DFT results

rev-vdW-DF2 gives Mo4SSeTe6 in P3m1 (+3% biaxial strain in the (10-10) plane, other dimensions held) (remark: doubtful) a ΔE vs. the undeformed cell of 11.84 meV per atom. PET-OMat-S (machine-learned potential) predicts that TiPt2PdSi4 in Pm (-4.5% biaxial strain in the (001) plane, other dimensions held) has a ΔE vs. the undeformed cell of 71.33 meV per atom and an average of the two in-plane principal stresses (tension taken as positive) of -18.52 GPa.